Simulation summary

formula & space group & system & theory & remark & result \\
\hline
KO6PbTa2 & Fm-3m, no. 225 & under uniaxial strain of -2% in the [110] direction & SevenNet-0 (machine-learned potential) & - & average volume per atom 13.3 Å3/atom \\
Sn$_{4}$S$_{3}$Te & C2/m, monoclinic & - & PET-OMat-S (machine-learned potential) & without LO-TO splitting & highest-frequency Γ mode without LO–TO splitting 183 cm-1 \\
TlAuS2 & Cmcm & - & PBE0 & doubtful: the step to a band edge, which was taken from another method's bands, may not hold here & calculated E$_{g}$ (direct) 2.272 eV \\
CoCrH$_{6}$ & R-3, rhombohedral & - & LDA & - & net magnetic moment μ 0.38 μB/atom \\